DFT results

PBEsol, harmonic run on LiPbOCl (C2/m), element: Pb finished: PBEsol frequency of the lowest zone-center optical mode (imaginary given as negative) = 24 cm^-1, ω_max(Γ) (PBEsol, no NAC) = 551 cm^-1, minimum phonon wavenumber over wave vectors that double the unit cell (DFT-PBEsol, negative when imaginary) = -30 cm^-1, largest imaginary phonon frequency from PBEsol (shown as negative, 0 if none) = -30 cm^-1, PBEsol highest phonon frequency ω_max = 568 cm^-1
PBEsol, harmonic run on Hg4LiMgTb (I-4m2) finished: PBEsol frequency of the lowest zone-center optical mode (imaginary given as negative) = 35 cm^-1, ω_max(Γ) (PBEsol, no NAC) = 413 cm^-1, minimum phonon wavenumber over wave vectors that double the unit cell (DFT-PBEsol, negative when imaginary) = 29 cm^-1, largest imaginary phonon frequency from PBEsol (shown as negative, 0 if none) = 0 cm^-1, PBEsol highest phonon frequency ω_max = 413 cm^-1, ⟨ωph⟩ from PBEsol = 123 cm^-1
PBEsol, harmonic run on Ba2ZrTiO6 (Fm-3m), element: Ti finished: PBEsol frequency of the lowest zone-center optical mode (imaginary given as negative) = 110 cm^-1, ω_max(Γ) (PBEsol, no NAC) = 778 cm^-1, minimum phonon wavenumber over wave vectors that double the unit cell (DFT-PBEsol, negative when imaginary) = 89 cm^-1, largest imaginary phonon frequency from PBEsol (shown as negative, 0 if none) = 0 cm^-1, PBEsol highest phonon frequency ω_max = 778 cm^-1, ⟨ωph⟩ from PBEsol = 290 cm^-1
PBEsol, harmonic run on AgBiTe2 (Fd-3m) finished: PBEsol frequency of the lowest zone-center optical mode (imaginary given as negative) = 24 cm^-1, ω_max(Γ) (PBEsol, no NAC) = 121 cm^-1, minimum phonon wavenumber over wave vectors that double the unit cell (DFT-PBEsol, negative when imaginary) = 24 cm^-1, largest imaginary phonon frequency from PBEsol (shown as negative, 0 if none) = 0 cm^-1, PBEsol highest phonon frequency ω_max = 129 cm^-1, ⟨ωph⟩ from PBEsol = 77 cm^-1
PBEsol, harmonic run on HfO6Ti2 (P-31m) finished: PBEsol frequency of the lowest zone-center optical mode (imaginary given as negative) = -30 cm^-1, ω_max(Γ) (PBEsol, no NAC) = 758 cm^-1, minimum phonon wavenumber over wave vectors that double the unit cell (DFT-PBEsol, negative when imaginary) = 34 cm^-1, largest imaginary phonon frequency from PBEsol (shown as negative, 0 if none) = -30 cm^-1, PBEsol highest phonon frequency ω_max = 771 cm^-1
PBEsol, harmonic run on NaLaS2 (P-3m1) finished: PBEsol frequency of the lowest zone-center optical mode (imaginary given as negative) = 21 cm^-1, ω_max(Γ) (PBEsol, no NAC) = 277 cm^-1, minimum phonon wavenumber over wave vectors that double the unit cell (DFT-PBEsol, negative when imaginary) = 13 cm^-1, largest imaginary phonon frequency from PBEsol (shown as negative, 0 if none) = 0 cm^-1, PBEsol highest phonon frequency ω_max = 294 cm^-1, ⟨ωph⟩ from PBEsol = 159 cm^-1
PBEsol, harmonic run on As2UY (R-3m) finished: PBEsol frequency of the lowest zone-center optical mode (imaginary given as negative) = 123 cm^-1, ω_max(Γ) (PBEsol, no NAC) = 213 cm^-1, minimum phonon wavenumber over wave vectors that double the unit cell (DFT-PBEsol, negative when imaginary) = 62 cm^-1, largest imaginary phonon frequency from PBEsol (shown as negative, 0 if none) = 0 cm^-1, PBEsol highest phonon frequency ω_max = 213 cm^-1, ⟨ωph⟩ from PBEsol = 149 cm^-1
PBEsol, harmonic run on Cs2I6PbSr (P4/mmm), element: Cs finished: PBEsol frequency of the lowest zone-center optical mode (imaginary given as negative) = -26 cm^-1, ω_max(Γ) (PBEsol, no NAC) = 154 cm^-1, minimum phonon wavenumber over wave vectors that double the unit cell (DFT-PBEsol, negative when imaginary) = -27 cm^-1, largest imaginary phonon frequency from PBEsol (shown as negative, 0 if none) = -27 cm^-1, PBEsol highest phonon frequency ω_max = 164 cm^-1
PBEsol, harmonic run on Ba2Eu2OP2 (I4/mmm) finished: PBEsol frequency of the lowest zone-center optical mode (imaginary given as negative) = 57 cm^-1, ω_max(Γ) (PBEsol, no NAC) = 332 cm^-1, minimum phonon wavenumber over wave vectors that double the unit cell (DFT-PBEsol, negative when imaginary) = 17 cm^-1, largest imaginary phonon frequency from PBEsol (shown as negative, 0 if none) = 0 cm^-1, PBEsol highest phonon frequency ω_max = 420 cm^-1, ⟨ωph⟩ from PBEsol = 143 cm^-1
PBEsol, harmonic run on WC-type NV (P-6m2) finished: PBEsol frequency of the lowest zone-center optical mode (imaginary given as negative) = 577 cm^-1, ω_max(Γ) (PBEsol, no NAC) = 610 cm^-1, minimum phonon wavenumber over wave vectors that double the unit cell (DFT-PBEsol, negative when imaginary) = 298 cm^-1, largest imaginary phonon frequency from PBEsol (shown as negative, 0 if none) = 0 cm^-1, PBEsol highest phonon frequency ω_max = 689 cm^-1, ⟨ωph⟩ from PBEsol = 483 cm^-1
PBEsol, harmonic run on RbAlGe2O6 (Cmcm) finished: PBEsol frequency of the lowest zone-center optical mode (imaginary given as negative) = 24 cm^-1, ω_max(Γ) (PBEsol, no NAC) = 721 cm^-1, minimum phonon wavenumber over wave vectors that double the unit cell (DFT-PBEsol, negative when imaginary) = 16 cm^-1, largest imaginary phonon frequency from PBEsol (shown as negative, 0 if none) = 0 cm^-1, PBEsol highest phonon frequency ω_max = 721 cm^-1, ⟨ωph⟩ from PBEsol = 398 cm^-1
PBEsol, harmonic run on AuCs2I7 (I4/mmm), element: Cs finished: PBEsol frequency of the lowest zone-center optical mode (imaginary given as negative) = 8 cm^-1, ω_max(Γ) (PBEsol, no NAC) = 184 cm^-1, minimum phonon wavenumber over wave vectors that double the unit cell (DFT-PBEsol, negative when imaginary) = 6 cm^-1, largest imaginary phonon frequency from PBEsol (shown as negative, 0 if none) = 0 cm^-1, PBEsol highest phonon frequency ω_max = 184 cm^-1, ⟨ωph⟩ from PBEsol = 61 cm^-1
PBEsol, harmonic run on CsZnSb (P63/mmc), element: Cs finished: PBEsol frequency of the lowest zone-center optical mode (imaginary given as negative) = 35 cm^-1, ω_max(Γ) (PBEsol, no NAC) = 200 cm^-1, minimum phonon wavenumber over wave vectors that double the unit cell (DFT-PBEsol, negative when imaginary) = 21 cm^-1, largest imaginary phonon frequency from PBEsol (shown as negative, 0 if none) = 0 cm^-1, PBEsol highest phonon frequency ω_max = 213 cm^-1, ⟨ωph⟩ from PBEsol = 94 cm^-1
PBEsol, harmonic run on LuO6Y3 (R-3) finished: PBEsol frequency of the lowest zone-center optical mode (imaginary given as negative) = 85 cm^-1, ω_max(Γ) (PBEsol, no NAC) = 625 cm^-1, minimum phonon wavenumber over wave vectors that double the unit cell (DFT-PBEsol, negative when imaginary) = 64 cm^-1, largest imaginary phonon frequency from PBEsol (shown as negative, 0 if none) = 0 cm^-1, PBEsol highest phonon frequency ω_max = 645 cm^-1, ⟨ωph⟩ from PBEsol = 314 cm^-1
PBEsol, harmonic run on Cs2KSb (F-43m), element: K finished: PBEsol frequency of the lowest zone-center optical mode (imaginary given as negative) = 46 cm^-1, ω_max(Γ) (PBEsol, no NAC) = 94 cm^-1, minimum phonon wavenumber over wave vectors that double the unit cell (DFT-PBEsol, negative when imaginary) = -2 cm^-1, PBEsol highest phonon frequency ω_max = 106 cm^-1
PBEsol, harmonic run on Ba3O6Sn (Cmmm) finished: PBEsol frequency of the lowest zone-center optical mode (imaginary given as negative) = -31 cm^-1, ω_max(Γ) (PBEsol, no NAC) = 989 cm^-1, minimum phonon wavenumber over wave vectors that double the unit cell (DFT-PBEsol, negative when imaginary) = -47 cm^-1, largest imaginary phonon frequency from PBEsol (shown as negative, 0 if none) = -47 cm^-1, PBEsol highest phonon frequency ω_max = 1000 cm^-1